Simulation summary

(0001)-oriented Rh4Ni surface (R-3m), t_film = 10.7 Å | WC | density of states within about 0.2 eV of the Fermi level: 1.739 states/eV per atom | spin polarisation near the Fermi level: -12.06 % | largest spin moment on one atom: 0.531 μB
AlB2 (aluminum diboride) (P6/mmm), Co_Al, 1/18 substitution | DFT-HSE06 (remark: doubtful: it includes the strain energy of another functional's geometry) | substitution energy: -0.4 eV
K2MoO2S2 (C2/c), (001) surface, 4.1 Å film | DFT-HSE06 | ionization potential: 6.3 eV
Hf2Ti3VN6 (Pm), F_N (next to 2 Hf, 2 Ti and 2 V), 1/12 substitution | HSEsol | net spin moment of the cell: 3.56 μB | largest spin moment on one atom: 1.988 μB
Ti4InSiC2 (P-6m2), (11-20) surface, 7.7 Å film | DFT-PBEsol | surface energy: 2.5 J/m2
ordered Sn0.25Ge0.75O2 (P2/m), neutral Vac_O (site 3 of 4), pure-element reservoirs, 48-atom supercell | DFT (LDA) (remark: doubtful: it includes the strain energy of another functional's geometry) | formation energy: 5.2 eV
HfNAt (Pmmn), 2D sheet, number of layers: 1 | SCAN+rVV10 (remark: doubtful) | hole mass (harmonic mean over directions): 0.233 m_e
PdCoGe (P-62m), neutral Vac_Ge (next to 3 Co, 2 Ge and 6 Pd), 27-site supercell | DFT-PBEsol (remark: not the ground state; doubtful) | net spin moment of the cell: 9.309 μB